Simulation summary

We ran DFT (r2SCAN) on a Si vacancy with added 2 H near the interface of HfSiO4 on Si(001) (3.1 Å into the Si from interface 1, the upper (001) face of Si against HfSiO4) (remark: one site in one model; one charge is only metastable; includes a wider rearrangement of the stack; the same calculation in HSE06 missed its lab check) and found that its +2/0 CTL with respect to the VBM of Si is -0.31 eV, its +1/0 CTL with respect to the VBM of Si is -0.40 eV and its 0/-1 CTL with respect to the VBM of Si is 0.97 eV.
We ran DFT (r2SCAN) on S on O's site next to a vacancy of O in β-Ga2O3 in C2/m (on the O site with 3 Ga neighbours at a mean 1.91 Å and the O site with 3 Ga neighbours at a mean 1.87 Å, net spin 1 μB at charge +1 and 0 μB at charge 0, in a metastable form at charge +1) (remark: one charge is never the lowest (negative U)) and found that its total mass-weighted distortion ΔQ (+1/0) is 3.30 amu^½ Å and its maximum ionic displacement between the +1 and 0 charge states is 0.26 Å.
We ran TASK on r²SCAN geometries on 4H-SiC (P63mc) with Mg on 1.56% of the Si sites (7.6×10²⁰ cm⁻³) (periodic array of neutral dopants, site beside 4 C (quasi-cubic), at the undoped r2SCAN lattice, site symmetry 3m, no spin-orbit coupling) (remark: not checked against measurements; another form is close in energy, and other methods may prefer it; the valence band edge is ill-defined) and found that its computed VBM-referenced mean energy of the in-gap impurity band (IB) for minority spin is 0.26 eV, its computed lower edge of the minority-spin impurity band in the gap relative to the VBM is -0.04 eV, its computed energy above E_v of the top of the minority-spin impurity band in the band gap is 0.49 eV, its occupation of the minority-spin impurity band in the band gap is 33 %, its degree of localisation on Mg of the minority-spin impurity band in the gap is 4 % and its in-gap IB weight on the NN atoms of Mg (minority spin, ↓) is 42 %.
We ran ωB97X-D3(BJ) on the gas-phase protonolysis TS for Al(CH3O)(CH3)Cl + CH3OH → Al(CH3O)2Cl + CH4 (singlet PES) and found that its d(H–C) of the forming bond is 1.45 Å and its Mayer bond index for the forming H-C bond is 0.40.